Computed values

formula & space group & case & functional & remark & EA [eV] \\
\hline
potassium tetrachloroferrate(III) & P2$_{1}$/c & (001) face, 14.6 Å thick & HSE & - & 4.9 \\
cesium strontium bromide(11$\bar{2}$0) surface & R$\bar{3}$ & 8.1 Å thick & GGA-PBEsol & - & 2.2 \\
InCrS3 & Cmc21 & sheet, 2 layers & r²SCAN & - & 5.0 \\
BiLi$_{2}$RbCl$_{6}$(11$\bar{2}$0) surface & R$\bar{3}$ & 9.9 Å thick & GGA-PBEsol & doubtful: the cell's symmetry or starting geometry may have kept it from a lower structure & 3.7 \\
ZrSnS$_{3}$(010) surface & Pnma & 3.7 Å thick & SG4 & - & 4.1 \\
SnGeSSe$_{3}$ & P2$_{1}$/m & nanosheet, 1-layer slab & HSE06+D3 & - & 5.4 \\
Ca$_{6}$S$_{5}$(010) surface & C2/m & 11.9 Å thick & WC & - & 2.5 \\
ScYRb$_{2}$S$_{4}$(11$\bar{2}$0) surface & P$\bar{3}$m1 & 5.9 Å thick & BEEF-vdW & - & 2.8 \\
CoRuBaO$_{5}$(110) surface & C2/c & 10.4 Å thick & HSE & doubtful: this k-mesh is coarse for a metal & 3.5 \\
Cd2ZnSe3 & P31m & (10-10) surface, 18.8 Å film & HISS & - & 4.1 \\
ordered MgSe$_{0.5}$Te$_{0.5}$(11$\bar{2}$0) surface & R$\bar{3}$m & 10.0 Å thick & MS2 & - & 4.0 \\
calcium zinc oxysulfide(11$\bar{2}$0) surface & P6$_{3}$mc & 7.5 Å thick & GGA-PBEsol & - & 2.4 \\